Computed values

CsAgF3 [C2/m], point defect Cu_Ag, 1 in 6 by HSE (remark: doubtful: the cell isn't fully relaxed) -> density of states within about 0.4 eV of the Fermi level 0.000 states/eV per atom, net spin moment of the cell 2 μB, largest spin moment on one atom 0.805 μB
Hf2Ta5C7 [R-3m] by HSEsol -> density of states within about 0.4 eV of the Fermi level 0.222 states/eV per atom
Ta3Ru4Al [P4/mmm], point defect Ge_Al, 1 in 4 by r²SCAN+SOC -> density of states within about 0.4 eV of the Fermi level 0.513 states/eV per atom
UAu2 [P6/mmm], point defect Ga_Au, 1 in 24 by r²SCAN (remark: not the ground state) -> density of states within about 0.4 eV of the Fermi level 1.014 states/eV per atom, spin polarisation near the Fermi level 42.60 %, net spin moment of the cell 31.43 μB, largest spin moment on one atom 2.563 μB
Zr2Pd9Zn [P4/mmm] by r²SCAN -> density of states within about 0.4 eV of the Fermi level 0.473 states/eV per atom
Ti2CrIr [P4/mmm], Ag substituting for Ir, 1 in 8 by GGA-PBEsol -> density of states within about 0.4 eV of the Fermi level 0.915 states/eV per atom, spin polarisation near the Fermi level -5.43 %, net spin moment of the cell 0.970 μB, largest spin moment on one atom 0.163 μB
Pt6PdAl [P4/mmm], point defect V_Al[0], 32-atom cell by HSE -> density of states within about 0.4 eV of the Fermi level 0.746 states/eV per atom
Ti4Nb3Pd [Pmmm], point defect Ti_Nb[0] (8-fold site), 32-atom cell by GGA-PBEsol -> density of states within about 0.4 eV of the Fermi level 1.382 states/eV per atom
Zr3FeAl3Si2 [P-62m], point defect Hf_Zr, 11.1% Hf by r²SCAN -> density of states within about 0.4 eV of the Fermi level 0.592 states/eV per atom
Mg2TaPd9 [P4/mmm], point defect In_Mg, 1 in 8 by rev-vdW-DF2 -> density of states within about 0.4 eV of the Fermi level 0.672 states/eV per atom
Ba4Ge2O [P21/m] by WC -> density of states within about 0.4 eV of the Fermi level 0.343 states/eV per atom
TiV4Mo [Cmmm] by r²SCAN -> density of states within about 0.4 eV of the Fermi level 1.274 states/eV per atom, energy of mixing from V5Mo and Ti5Mo in the Cmmm structure 19.58 meV/atom
Ti5Se4 [I4/m], point defect S_Se, 1 in 12 by HSE -> density of states within about 0.4 eV of the Fermi level 0.536 states/eV per atom
Rb2WClI3Br2 [Cm] by LAK -> density of states within about 0.4 eV of the Fermi level 0.745 states/eV per atom
Ag2CuSnS4 [I-4], Bi substituting for Sn, 1 in 4 by HSE -> density of states within about 0.4 eV of the Fermi level 0.454 states/eV per atom
Au3Ag3Al2 [P-62m], point defect Au_Ag[0], 24-atom cell by SOGGA -> density of states within about 0.4 eV of the Fermi level 0.220 states/eV per atom
MgIn2 [C2/c] by HSE -> density of states within about 0.4 eV of the Fermi level 0.359 states/eV per atom
Ti8CuNi2Pt [I4/mmm] by GGA-PBEsol -> density of states within about 0.4 eV of the Fermi level 0.824 states/eV per atom, shear modulus (Hill average) 63.34 GPa, Young's modulus (Hill average) 167.3 GPa, highest zone-centre vibration of the computed cell 324.2 cm⁻¹, energy of mixing from Ti4NiPt and Ti4CuNi in the P4/mmm structure -5.884 meV/atom, Poisson's ratio (Hill average) 0.321
PdAu7 [Fm-3m], point defect Ni_Pd, 1 in 4 by DFT-LDA -> density of states within about 0.4 eV of the Fermi level 0.358 states/eV per atom
Hf4SSe6Te [P3m1] by optB88-vdW -> density of states within about 0.4 eV of the Fermi level 0.202 states/eV per atom
AuAl7 [Fm-3m] by r²SCAN+rVV10 (remark: doubtful) -> density of states within about 0.4 eV of the Fermi level 0.334 states/eV per atom
La5CuBi3 [P63/mcm], point defect Ag_Cu, 1 in 4 by r²SCAN+rVV10 -> density of states within about 0.4 eV of the Fermi level 0.978 states/eV per atom
Y2Pt4NiGa3 [C222], Al substituting for Pt (site 2 of 3), 1 in 12 by r²SCAN -> density of states within about 0.4 eV of the Fermi level 0.542 states/eV per atom
BaAu4In6 [P-6m2], point defect Pb_In (11-fold site), 1 in 18 by HSE (remark: doubtful) -> density of states within about 0.4 eV of the Fermi level 0.350 states/eV per atom